DFT results

1. beta-Si3N4, silver incorporated on the silicon sublattice, on 1 of 18 sublattice sites: HLE16 theoretical largest eigenvalue gap in the neighborhood of the Fermi level 4.011 eV, theoretical highest occupied to lowest unoccupied eigenvalue gap 0.195 eV; vs experimental value: undoped Si3N4 (amorphous): band gap 5.0 eV (approximate value)
2. ilmenite NbLiO3, indium incorporated on the niobium sublattice, on 1 of 8 sublattice sites: HSE06 hybrid DFT theoretical largest eigenvalue gap in the neighborhood of the Fermi level 3.460 eV, theoretical highest occupied to lowest unoccupied eigenvalue gap 1.589 eV, total spin moment per cell 2 μ_B, maximum local spin moment 0.578 μ_B; vs experimental value: undoped NbLiO3 (R3c): optical gap 3.78 eV (single crystal, indirect, non-reduced crystal, optical absorption)